Calculations on TaAu intermetallic [P4/mmm] (m/n superlattice, m = 3, n = 3) with LDA yield an E_form of -0.1 eV per atom.
Calculations on MgSn2 [C2/c] with LDA (remark: doubtful: it includes the strain energy of another functional's geometry) yield an E_form of 0.0 eV per atom.
With HSE06, we obtain for YScO3 [Pnma] (remark: doubtful: it includes the strain energy of another functional's geometry) an E_form of -3.8 eV per atom.
Calculations on Fe3CoB2 (iron cobalt boride) [Fmm2] with optB86b-vdW (remark: doubtful: it includes the strain energy of another functional's geometry) yield an E_form of -0.3 eV per atom.
With WC, we obtain for MgAu2Se4 (magnesium gold selenide) [I41/a] an E_form of -0.3 eV per atom.
Calculations on Mn4C5 [I4/m] with MACE-MPA-0 (machine-learned potential) yield an E_form of 0.5 eV per atom.
Calculations on SrGeSSe [P4/mmm] with PBEsol yield an E_form of -1.1 eV per atom.
With RPA@r²SCAN, we obtain for Mg4AsPN6 [Cm] an E_form of -0.9 eV per atom.